First-principles data

4H-carborundum, Er incorporated on the C sublattice, polytype 4H, C k-site, q = +2, 1 unpaired e⁻, Er relaxed off-site, carrier scattering excluded, N$_{def}$ = 1E20/cm³, directional avg. by r2SCAN + T-matrix and Boltzmann transport (remark: this method missed its lab check on dopants that give free carriers; the defect's scattering is probably a little low; leaves out scattering by the defect's spin or reorientation) → reduction of the lattice thermal conductivity at 300 K 80 %, added thermal resistivity at 300 K 9.3 m K/kW